First-principles data

We ran r2SCAN on a (111) slab of Mn$_2$TiGe in Fm$\bar{3}$m, No. 225 and found that its specific surface energy is 1.82 J/m2.

We ran r2SCAN on a (210) slab of ordered CdSe$_{0.25}$S$_{0.75}$ in P$\bar{4}$3m, No. 215 and found that its specific surface energy is 0.69 J/m2.

When a (101) slab of chalcopyrite BeSiAs$_2$ is calculated with r2SCAN, the specific surface energy is 1.07 J/m2.

We ran r2SCAN on a (101) slab of yttrium oxyfluoride (YOF) in P$\bar{4}$, No. 81 and found that its specific surface energy is 1.06 J/m2.

We ran r2SCAN on a (104) slab of Rb$_3$Zn$_4$As$_4$Br in Amm2, No. 38 and found that its specific surface energy is 0.28 J/m2.

When a (10$\bar{1}$) slab of CaY$_2$S$_3$ in C2/m, No. 12 is calculated with r2SCAN, the specific surface energy is 0.65 J/m2.

We ran r2SCAN on the (151) surface of Ta5W2Mo2B2 in Cmmm and found that its specific surface energy is 3.44 J/m2.

When a (010) slab of Sr$_2$MgTeO$_6$ in C2/m, No. 12 is calculated with r2SCAN, the specific surface energy is 1.37 J/m2.